DFT results

DFT (PBEsol) gives Hf₂GeSiO₈ (space group #10) (lattice fixed to that of Hf₂SnSiO₈) a directional harmonic mean hole mass ⟨1/mh*⟩⁻¹ of 1.762 m_e.

DFT-LDA predicts that Ga7AlTe2Se6 (space group P3m1) has a directional harmonic mean hole mass ⟨1/mh*⟩⁻¹ of 0.279 m_e.

r²SCAN-L predicts that NaLaIn2I6 (space group R3) (-1.5% uniaxial strain along [0001]) has a directional harmonic mean hole mass ⟨1/mh*⟩⁻¹ of 1.497 m_e.

MS-PBEl predicts that Ga₂Se₂Te (space group #109) (remark: doubtful) has a directional harmonic mean hole mass ⟨1/mh*⟩⁻¹ of 0.535 m_e.

HSE06 hybrid DFT predicts that CaN6 (space group Fddd) (-3.6% biaxial strain in the (100) plane, other dimensions held) (remark: doubtful) has a directional harmonic mean hole mass ⟨1/mh*⟩⁻¹ of 4.144 m_e.

vdW-DF-cx predicts that SrAg₂S₂ (space group #141) has a directional harmonic mean hole mass ⟨1/mh*⟩⁻¹ of 0.489 m_e.

vdW-DF2 gives lead oxalate (space group #15) ((010) plane strained biaxially by -0.8%) (remark: doubtful) a directional harmonic mean hole mass ⟨1/mh*⟩⁻¹ of 1.660 m_e.

r²SCAN+D3(BJ) predicts that C4H5BrClN3 (space group P-1) (at 1.5 GPa) (remark: doubtful) has a directional harmonic mean hole mass ⟨1/mh*⟩⁻¹ of 1.388 m_e.

r2SCAN meta-GGA predicts that Ag₂MgSiO₄ (space group #82) (remark: doubtful) has a directional harmonic mean hole mass ⟨1/mh*⟩⁻¹ of 2.391 m_e.

HSE06+D3 gives SiH₈ (space group #119) (remark: doubtful) a directional harmonic mean hole mass ⟨1/mh*⟩⁻¹ of 3.795 m_e.

r2SCAN meta-GGA gives Li₃ClI₂ (space group #44) a directional harmonic mean hole mass ⟨1/mh*⟩⁻¹ of 1.109 m_e.

DFT (PBEsol) gives HfZrSn₂O₈ (space group #6) (remark: doubtful) a directional harmonic mean hole mass ⟨1/mh*⟩⁻¹ of 5.491 m_e.

r2SCAN meta-GGA gives CaGeC₂O₆ (space group #148) a directional harmonic mean hole mass ⟨1/mh*⟩⁻¹ of 2.534 m_e and a median optical transition energy of 8.010 eV.

DFT-LDA predicts that Ga₅AlP₃As₃ (space group #156) has a directional harmonic mean hole mass ⟨1/mh*⟩⁻¹ of 0.157 m_e.

r²SCAN+D3(BJ) predicts that Mg₃LuAl₂N₃O₃ (space group #12) (remark: doubtful) has a directional harmonic mean hole mass ⟨1/mh*⟩⁻¹ of 0.475 m_e.

DFT (PBEsol) gives PbZn₃SSe₃ (space group #156) a directional harmonic mean hole mass ⟨1/mh*⟩⁻¹ of 0.482 m_e.